{"compound": "AlAuHf", "space_group": "F-43m", "method": "LAK", "mean electron mass [electron masses]": 0.44}